1. SbP<sub>3</sub>O<sub>4</sub>F<sub>4</sub> in P1: rVV10 frequency of the lowest Γ-point optical mode (negative values denote imaginary frequencies) 28.75 cm-1
2. HfGe<sub>3</sub>O<sub>8</sub> in Pm: DFT-PBEsol frequency of the lowest Γ-point optical mode (negative values denote imaginary frequencies) 76.74 cm-1, average ε<sub>∞</sub> 3.466, direction-averaged n(0) 1.862
3. CuPd<sub>7</sub> in Fm-3m: DFT-r2SCAN frequency of the lowest Γ-point optical mode (negative values denote imaginary frequencies) 92.32 cm-1
4. Cu<sub>4</sub>SiGeS<sub>6</sub> in Cm, on the lattice of Cu4SiGeSe6: DFT-r2SCAN frequency of the lowest Γ-point optical mode (negative values denote imaginary frequencies) 23.53 cm-1